CdSiP2 (space group I-42d), Se substituting for Si, 1 in 8 by DFT-r2SCAN => substitutional energy 3.16 eV
NaCl-type SnTe, point defect Mn(Sn), 1/16 substitution by r2SCAN+rVV10 => substitutional energy -0.29 eV
ordered CdSe0.75Te0.25 (space group #38), point defect S(Te), 1/4 substitution by PET-OMAD-S+D3(BJ) (machine-learned potential) => substitutional energy -0.92 eV
LiNbO3-type ZnGeO3 (space group #161), point defect Cd(Zn), 1/8 substitution by vdW-DF2 => substitutional energy 1.19 eV
Ti3WGe4Si4 (space group #3), point defect Hf(Ti) (next to 6 Ge, 4 Si, 2 Ti and 2 W), 1/6 substitution by DFT-HSE06 => substitutional energy 0.22 eV
Cu11Ga3 (space group #6), point defect In(Ga) (site 1 of 2), 1/6 substitution by DFT (LDA) (remark: doubtful: it includes the strain energy of another functional's geometry) => substitutional energy 0.63 eV
ordered PbSe0.5S0.5 (space group #123), point defect Sb(Se), (001)-oriented, in-plane biaxial strain of +0.75%, 1 of 8 sites doped by PET-OMAD-S (machine-learned potential) => substitutional energy 1.56 eV
Ba2WO3F4 (space group #9), point defect Se(O) (site 3 of 3), 1/12 substitution by DFT-HSE06 => substitutional energy 4.75 eV
GaBPSb (space group Cm), Si substituting for P (next to 1 B), 1 in 6 by DFT-r2SCAN => substitutional energy 1.09 eV
ordered In0.2Ga0.2Al0.6N (space group #8), point defect Si(Al) (site 2 of 3), 1/9 substitution by r2SCAN+rVV10 => substitutional energy 2.11 eV
D019 WCo3 (space group P63/mmc), V substituting for Co, 1 in 18 by DFT-HSE06 (remark: doubtful: it includes the strain energy of another functional's geometry) => substitutional energy -0.49 eV
Ni2Ge (space group P63/mmc), Bi substituting for Ge, 1 in 12 by TM (remark: doubtful: it includes the strain energy of another functional's geometry) => substitutional energy 2.27 eV